DFT results

| Formula | Space group | System | expt. | Theory | Remark | Result |
|---|---|---|---|---|---|---|
| ReMo4S9Te | No. 8 | 2D sheet, thickness of 2 layers | - | DFT-LDA | - | DOS within ~0.2 eV of EF 0.453 states/eV per atom; largest on-site spin moment 0.001 μ_B |
| AlZnCuNi(110) | No. 99 | film 4.1 angstroms in thickness | - | GGA-PBEsol | - | surface energy 1.6 J/m2 |
| Cu2MgSiS2Se2 | No. 42 | - | - | r²SCAN | - | volume 20 Å^3/atom |
| R-Nb2O5(010) | No. 12 | film 9.6 angstroms in thickness | Nb2O5 (phase not stated): ionisation energy 7.79 eV | HSE | - | valence band maximum below the vacuum level 7.3 eV |
| AgNbHf(100) | No. 129 | film 5.1 angstroms in thickness | - | GGA-PBEsol | - | electron work function 3.7 eV |
| CuRbC2 | No. 131 | B incorporated on the C sublattice (B_C), 1-in-16 replacement | - | GGA-PBEsol | doubtful | substitution energy 2.2 eV |
| Y4C5 | No. 55 | P incorporated on the C sublattice (P_C) (site 1 of 3), 1-in-20 replacement | - | GGA-PBEsol | - | substitution energy -1.9 eV |
| TiZrTe3 | No. 2 | - | - | MS1 | - | DOS within ~0.4 eV of EF 0.593 states/eV per atom |
| Al4In4As3Sb5 | No. 8 | - | - | DFT-LDA | - | calculated largest gap near EF 0.272 eV; calculated gap between the highest occupied and lowest unoccupied levels 0.272 eV |
| SnGa2ZnSr(100) | No. 44 | film 6.7 angstroms in thickness | - | GGA-PBEsol | - | surface energy 0.7 J/m2 |
| Rh5Pt2 | I4/mmm | (101) surface, 8.0 Å film | - | GGA-PBEsol | - | DOS within ~0.2 eV of EF 1.724 states/eV per atom |
| Rh3Sn | Pm-3m | Sb substituting for Sn, 1 in 8 | - | r2SCAN+SOC | - | substitution energy 0.0 eV |